DFT results

| formula | space group | theory | E_form [eV atom⁻¹] |
|---|---|---|---|
| TlCeP2S6 | P21/c | r2SCAN | -0.97 |
| GdAgSn intermetallic | P63mc | r2SCAN | -0.64 |
| Rb5Sb2Br2 | Cmce | r²SCAN+rVV10 | -1.17 |
| TaNiCu intermetallic | P-6m2 | r2SCAN | -0.10 |
| Ca6AuIn5 intermetallic | Cmmm | r2SCAN | -0.61 |
| titanium chromium boride (TiCr2B2) | I4/mmm | r2SCAN | -0.46 |
| silver cobalt iridium oxide (AgCoIrO6) | P-31c | r²SCAN+U | -0.68 |
| C14H15Cl2N3Zn | P-1 | r²SCAN+rVV10 | -0.15 |
| Ru5Al6Ge | Immm | r2SCAN | -0.64 |
| Ca3Ga3Si2 | Cmcm | r2SCAN | -0.55 |
| rubidium lithium antimonide (Rb2LiSb) | Cmcm | r²SCAN+rVV10 | -0.60 |
| potassium silver cobalt fluoride (K2AgCoF6) | Immm | r²SCAN+U | -2.37 |